When the reaction O-H* + MoO2Cl2 → O-MoO2Cl* + HCl at a full inhibitor layer of butyltrihydroxysilane (bound by Si(nBu)(OH)3 + H* → SiC4H11O2* + H2O; 2.8 per nm²), less one molecule per cell, on amorphous SiO2 film surface with an areal OH density of 4.1/nm² (1.45 nm² of surface per supercell) is calculated with rev-vdW-DF2//r2SCAN+rVV10 (remark: not checked against measurements; one patch of a glass that a learned potential made; the slab has a lower form), the transition-state energy (relative to the separated reactants) is -0.34 eV, the activation barrier (from the adsorbed state) is 0.42 eV, the reaction energy (from the separated reactants to the adsorbed products) is -0.78 eV and the reaction energy (from the separated reactants to the separated products) is -0.38 eV.
We ran rev-vdW-DF2//r2SCAN+rVV10 on the reaction HfCp(NMe2)3 → C11H22HfN3* + H* (by C-H scission; HfCp(NMe2)3 = (cyclopentadienyl)tris(dimethylamido)hafnium) at a full inhibitor layer of ethanol (bound by EtOH → C2H5O* + ½ H2; 5.7 per nm²) on clean Ru(0001) surface (1.57 nm² of surface per supercell) (remark: not checked against measurements; an unconfirmed saddle; the inhibitors move aside, over an unknown barrier) and found that its transition-state energy (relative to the separated reactants) is 1.29 eV, its activation barrier (from the adsorbed state) is 1.84 eV and its shift of the transition-state energy by the inhibitor (inhibited less uninhibited surface, each at its best site) is 3.62 eV.
We ran optB88-vdW//r2SCAN+rVV10 on the reaction Mo(MeCp)(CO)2(NO) → Mo(MeCp)(CO)(NO)* + CO (Mo(MeCp)(CO)2(NO) = dicarbonyl(methylcyclopentadienyl)(nitrosyl)molybdenum) at a full inhibitor layer of acetic acid (bound by AcOH + NH2* → C2H3O2* + NH3; 4.3 per nm²) on a-Si3N4 slab terminated by NH2 (4.3 nm⁻²) and NH (4.3 nm⁻²) (1.16 nm² of surface per supercell) (remark: not checked against measurements; an unconfirmed saddle; its edge-sharing tetrahedra may be unusually reactive; one patch of a glass that a learned potential made; the slab has a lower form) and found that its transition-state energy (relative to the separated reactants) is 1.61 eV, its activation barrier (from the adsorbed state) is 2.68 eV and its shift of the transition-state energy by the inhibitor (inhibited less uninhibited surface, each at its best site) is 1.34 eV.
When the reaction O-H* + MoCl5 → O-MoCl4* + HCl at a full inhibitor layer of methanesulfonic acid (bound by MeSO3H + OH* → CH3SO3* + H2O; 3.6 per nm²), less one molecule per cell, on amorphous Al2O3 film surface with an areal OH density of 7.2/nm² (1.11 nm² of surface per supercell) is calculated with optB88-vdW//r2SCAN+rVV10 (remark: not checked against measurements; one patch of a glass that a learned potential made; the slab has a lower form), the transition-state energy (relative to the separated reactants) is -0.47 eV, the activation barrier (from the adsorbed state) is 0.73 eV, the shift of the transition-state energy by the inhibitor (inhibited less uninhibited surface, each at its best site) is 0.76 eV and the reaction energy (from the separated reactants to the separated products) is -0.76 eV.